Simulation summary

## Mo3B [Cmcm]
r²SCAN results
real dielectric function ε1(633 nm): 4.2
ε″(633 nm): 34

## Ca2BiIrO6 [P21/c]
r²SCAN results
plasma energy: 1.54 eV
Fermi velocity vF (rms): 2.00 ×10⁵ m/s
ρλ: 44.2 ×10⁻¹⁶ Ω m²
ωp,min: 1.38 eV
plasma frequency along the direction where it is highest: 1.73 eV
best-axis ρλ: 35.8 ×10⁻¹⁶ Ω m²

## TiCrRb2S4 [Fddd]
r2SCAN+rVV10 results
spontaneous magnetization: 0.21 T

## Ag2ClF [Cmce]
r²SCAN results
me* (DOS): 0.43 m0
300 K effective density of conduction-band states NC: 7.1e+18 per cm³
energy distance from the lowest conduction band to the next: 2.72 eV
valence-band hole effective mass: 2.2 m0
hole DOS effective mass: 5.2 m0
valence band effective density of states Nv at room temperature: 3e+20 per cm³

## MnSc2Ge2 [C2/m]
r²SCAN results
elastic stiffness C11: 155 GPa
elastic stiffness C12: 60.8 GPa
elastic stiffness C13: 47.8 GPa
elastic stiffness C22: 181 GPa
elastic stiffness C23: 53.5 GPa
elastic stiffness C33: 190 GPa

## IrRu3Ti4 [Pmmm]
r²SCAN results
bulk modulus B: 235 GPa

## CoPO3F·3H2O [P-1]
r2SCAN+U+rVV10 results
hole mass along an axis tilted 9° from [1−10]: 4.7 m0
hole mass along an axis tilted 19° from [110]: 7.0 m0

## YRh2Ga [P4/mmm]
r²SCAN results
imaginary part of the interband dielectric function at 0.5 eV: 11
imaginary part of the interband dielectric function at 0.75 eV: 20
imaginary part of the interband dielectric function at 1 eV: 38
imaginary part of the interband dielectric function at 1.25 eV: 51
imaginary part of the interband dielectric function at 1.5 eV: 30
imaginary part of the interband dielectric function at 2 eV: 21

## Ca3Ge(SO4)2(OH)6·3H2O [P63/mmc]
r²SCAN results
elastic stiffness C11: 84.7 GPa
elastic stiffness C12: 33.5 GPa
elastic stiffness C13: 37.5 GPa
elastic stiffness C33: 139 GPa
elastic stiffness C44: 34.2 GPa

## Ba4TeAt4 [C2/m]
r2SCAN+rVV10 results
⟨q_Bader⟩(Ba): 1.25 e
⟨q_Bader⟩(Te): -1.65 e
⟨q_Bader⟩(At): -0.84 e

## AlZn5 [Cmmm]
r²SCAN results
shortest Zn–Zn distance: 2.74 Å
nearest-neighbour bond length d(Zn–Al): 2.75 Å

## Nb2Ta2Zr [R-3m]
r²SCAN results
heat of formation: 0.10 eV atom⁻¹

## NpCaRb2O6 [Fm-3m]
r²SCAN results
imaginary part of the interband dielectric function at 3 eV: 4.1
imaginary part of the interband dielectric function at 5 eV: 1.4

## PtRuNiV [Pmmm]
r²SCAN results
elastic stiffness C44: 182 GPa
elastic stiffness C55: 169 GPa
elastic stiffness C66: 181 GPa

## InSc2Na3O6 [C2/m]
r²SCAN results
⟨q_Bader⟩(Na): 0.86 e
⟨q_Bader⟩(Sc): 2.07 e
⟨q_Bader⟩(In): 1.87 e
⟨q_Bader⟩(O): -1.43 e

## PbWO6Se [P-1]
r2SCAN+SOC results
valence-band spin splitting: 0.00 meV
spin-splitting coefficient αVB: 0.00 eV Å
spin splitting of the conduction band: 0.00 meV
CB spin-splitting coefficient α: 0.00 eV Å